Calculated properties

We ran HSEsol on Ga2Al3O8 (C2/m) and found that its computed bandgap energy is 0.00 eV.

We ran DFT-HSE06 on a (010) slab of Y3Ni2Si2 (Immm) (8.1 Å film) and found that its computed bandgap energy is 0.00 eV.

When a (101) slab of Nb4VGe3 (I4/mcm) (11.2 Å film) is calculated with DFT-HSE06, the computed bandgap energy is 0.00 eV.

We ran DFT-HSE06 on a (100) slab of SrAu3Si2 (C2/m) (7.3 Å film) and found that its computed bandgap energy is 0.00 eV.

When the (101) surface of Hf3Zn2In (P4/mmm) (11.7 Å film) is calculated with r2SCAN+rVV10, the computed bandgap energy is 0.00 eV.

We ran DFT-PBEsol on the (10-10) surface of GdLa2O3 (P-3m1) (9.2 Å film) and found that its computed bandgap energy is 0.00 eV.

We ran DFT-HSE06 on a (110) slab of Zr5Se4 (I4/m) (21.9 Å film) and found that its computed bandgap energy is 0.00 eV.

When Pd2Zn3Al2 (C2/m) is calculated with TASK, the computed bandgap energy is 0.00 eV.

We ran DFT-HSE06 on a (100) slab of Ta3NbV (C2/m) (6.6 Å film) and found that its computed bandgap energy is 0.00 eV.

When InSnBi (F-43m) is calculated with DFT (LDA), the computed bandgap energy is 0.00 eV.

We ran DFT-r2SCAN on Ga4Al2AsSb5 (C2) and found that its computed bandgap energy is 0.80 eV.

We ran HSEsol on a slab cut parallel to the (010) plane of AuAg4Sn (about 9 Å thick (on the ordered crystal's own axes)) and found that its computed bandgap energy is 0.00 eV.

When a (11-20) slab of Sc4InBiN2 (P-6m2) (4.9 Å film) is calculated with DFT (LDA), the computed bandgap energy is 0.00 eV.

We ran HSEsol on a sheet of Hf3TiSe8 (R-3m) (2 layers) and found that its computed bandgap energy is 0.72 eV.

When InGaP2 (P4/mmm) is calculated with BEEF-vdW, the computed bandgap energy is 0.00 eV. As measured, InGaP2 (phase not stated) has a band gap of 1.8 eV.

When CaBi2O4 (C2/m) is calculated with GW (G₀W₀@r2SCAN), the computed bandgap energy is 2.94 eV.

We ran DFT-PBEsol on a (11-20) slab of CaZnAsH (R-3m) (6.1 Å film) and found that its computed bandgap energy is 0.81 eV.

When a (11-20) slab of BeCdSSe (P3m1) (17.1 Å film) is calculated with HISS, the computed bandgap energy is 2.72 eV.

When Hg2Mg3SSe4 (Cm) is calculated with DFT (LDA) (remark: doubtful: the gap is so narrow that the bands may be crossed or inverted), the computed bandgap energy is 0.11 eV.

When a slab cut parallel to the (11-20) plane of PdAgSn2 (about 10 Å thick, with Sb for the outermost Sn) is calculated with BEEF-vdW, the computed bandgap energy is 0.00 eV.

We ran DFT-r2SCAN on the (110) surface of Ti5Zn4Al (P4/mmm) (4.0 Å film) and found that its computed bandgap energy is 0.00 eV.

When a (10-10) slab of PbSe (lead(II) selenide) (P63/mmc) (7.3 Å film) is calculated with HSE12+SOC, the computed bandgap energy is 1.07 eV. Experiment gives bulk PbSe (phase not stated) a band gap of 0.27 eV (300 K, at L point).

When a (100) slab of CoTi2S4 (C2/m) (5.5 Å film) is calculated with PBEsol+DMFT, the computed bandgap energy is 0.00 eV.

We ran DFT-r2SCAN on V3CrFe10 (Amm2) (remark: doubtful) and found that its computed bandgap energy is 0.00 eV.